- W7Co6(10-11) surface [R-3m], 12.2 Å thick layer: r²SCAN average nearest-neighbour interatomic distance 2.447 Å, geometric slab thickness excluding atomic radii 11.52 Å, smallest interatomic separation 2.247 Å
- NbMoSe3Te [Pmn2_1], two-dimensional (2D) nanosheet, 2L: r²SCAN+D3(BJ) average nearest-neighbour interatomic distance 2.584 Å, thickness d from the bottommost to the topmost atom 10.18 Å, average interlayer spacing 6.622 Å
- Au6Ag2In(001) surface [C2/m], 8.2 Å thick layer: r²SCAN average nearest-neighbour interatomic distance 2.778 Å, geometric slab thickness excluding atomic radii 6.850 Å, smallest interatomic separation 2.758 Å
- BaSe3(001) surface [Cmcm], 14.6 Å thick layer: HSE06 average nearest-neighbour interatomic distance 2.583 Å, geometric slab thickness excluding atomic radii 12.63 Å, smallest interatomic separation 2.349 Å
- AgSbS2(010) surface [P2/c], 11.4 Å thick layer: HSE06 average nearest-neighbour interatomic distance 2.502 Å, geometric slab thickness excluding atomic radii 8.607 Å, smallest interatomic separation 2.437 Å
- ordered K0.5Na0.5CuTe(11-20) surface [P-3m1], 8.8 Å thick layer: r²SCAN average nearest-neighbour interatomic distance 2.702 Å, geometric slab thickness excluding atomic radii 7.082 Å, smallest interatomic separation 2.428 Å
- Ca8PtIn2(001) surface [C2/m], 20.2 Å thick layer: r²SCAN average nearest-neighbour interatomic distance 3.062 Å, geometric slab thickness excluding atomic radii 18.87 Å, smallest interatomic separation 2.811 Å
- Sr2Au3Al6(10-10) surface [P-62m], 13.7 Å thick layer: r²SCAN average nearest-neighbour interatomic distance 2.682 Å, geometric slab thickness excluding atomic radii 11.48 Å, smallest interatomic separation 2.460 Å
- Pt(10-10) surface [P6_3/mmc], 9.5 Å thick layer: r²SCAN average nearest-neighbour interatomic distance 2.709 Å, geometric slab thickness excluding atomic radii 7.090 Å, smallest interatomic separation 2.709 Å
- Ca3SeC3(11-20) surface [P-6m2], 10.1 Å thick layer: HSE06 average nearest-neighbour interatomic distance 2.054 Å, geometric slab thickness excluding atomic radii 8.546 Å, smallest interatomic separation 1.322 Å
- MgZn3SeTe3 [Cm], (010) surface, 10.7 Å film: HSE06 average nearest-neighbour interatomic distance 2.552 Å, geometric slab thickness excluding atomic radii 9.209 Å, smallest interatomic separation 2.388 Å
- NbPtPd4(100) surface [Cmmm], 3.9 Å thick layer: r²SCAN average nearest-neighbour interatomic distance 2.589 Å, geometric slab thickness excluding atomic radii 2.380 Å, smallest interatomic separation 2.514 Å